Calculated properties

Task: estimate the r²SCAN result for tetragonal CrCoPt2 (P4/mmm).
Answer: theoretical band-gap energy 0.00 eV

Task: estimate the r²SCAN result for monoclinic Ag2ZnGa6 (C2/m).
Answer: lightness (L*) 92, CIELAB a* (+ red, − green) 1, color parameter b* -1 and CIELAB chroma C* 1

Q: What does r²SCAN give for monoclinic LaTcO4Cl (C2/m)?
A: The mean Bader charge on lanthanum atoms is 2.25 e, the mean Bader charge on technetium atoms is 2.44 e, the mean Bader charge on oxygen atoms is -0.99 e and the mean Bader charge on chlorine atoms is -0.73 e.

Q: What does r²SCAN give for Ti4PdC2 (Cmcm)?
A: The C11 is 348 GPa, the C12 is 144 GPa, the C13 is 102 GPa, the C22 is 309 GPa, the C23 is 134 GPa and the C33 is 314 GPa.